First-principles data

rev-vdW-DF2 predicts that HCHO* → CH₂* + O* on Ru(0001) with 3.1 nm⁻² of preadsorbed N,N'-dimethylacetamidinate (1.59 nm² cell, Me-amd: N,N'-dimethylacetamidinate) (remark: this method missed its lab check on clean surfaces' barriers; any barrier to entering the layer is left out) has a transition-state energy relative to the gas-phase reactant of -0.31 eV. rev-vdW-DF2 gives CH₃OH* → CH₃O* + H* on Mo(321) precovered with 6.3 I/nm² (A = 1.11 nm²) (remark: this method missed its lab check on clean surfaces' barriers; the layer rearranges into a higher form than its reference, and a lower one may exist; any barrier to entering the layer is left out) a transition-state energy relative to the gas-phase reactant of -0.31 eV.